1. bare GaAs(110) surface, N atom (in H3N2; bonded to H and N, and to Ga of the surface) of the adsorbed product of the step N2H4 → NHNH2* + H* (N2H4 dissociates at a bond to H), θ = 0.74 nm⁻²: r2SCAN+rVV10 (remark: the product may have lower forms) N–H bond length 1.02 Å, interatomic distance between bonded N atoms 1.47 Å, bond length between adsorbate N and surface Ga 1.95 Å, vertical position with respect to the top non-H surface atom prior to adsorption 1.2 Å
2. TiN(111), with a full layer of O in the places of the next N, and H on one O in three, N atom (in C11H24HfN3, which has no bond to the surface; bonded to H, 2 C and Hf; donating 2 H bonds to O) of reacted HfCp(NMe2)3 (turned into C11H24HfN3 (with H from the slab, with no bond to the surface)), coverage 0.62 per nm²: r2SCAN+rVV10 (remark: an idealized termination; other products may be lower) N–H bond length 1.03 Å, N–C bond length 1.49 Å, N–Hf bond length 2.28 Å, minimum hydrogen–acceptor distance in hydrogen bonds donated to oxygen 2.16 Å, vertical position with respect to the top non-H surface atom prior to adsorption 2.4 Å